[DFT (PBEsol)] ScTeCl, sheet, +2% biaxial strain in its plane: energy difference ΔE with respect to the unstrained lattice = 5.252 meV atom⁻¹, average in-plane stress σ2D (+ tensile, − compressive) = 0.975 N/m
[DFT (PBEsol)] CdMnTe2 (R3m) (remark: not the ground state): volume = 32 Å³ per atom
[DFT (PBEsol)] LuScTa2O8 (Cm): calculated smallest direct gap = 3.751 eV
[DFT (PBEsol)] anti-K2NiF4-type Ca4Sb2O, +1.6% biaxial strain in the (001) plane (remark: doubtful): orientationally averaged electronic relative permittivity εr,∞ = 9.784, directionally averaged long-wavelength refractive index = 3.128
[DFT (r2SCAN)] cubic antiperovskite Sr3NSb: lowest ω_opt(Γ) (< 0 if imaginary) = 78.38 cm^-1
[MACE-MPA-0 (machine-learned potential)] GdSeS (P4/nmm): E_form = -1.7 eV/atom
[DFT (LDA)] CoCu3 (Pmmm): total magnetic moment per atom = 0.3 μB/atom
[WC] Heusler VFe2Al, -2% biaxial strain in the (110) plane: calculated Eg = 0.0 eV